SrMg₅N₂Sb₂ (space group I4/mmm) by DFT-LDA → atomic volume 17.5 Å^3/atom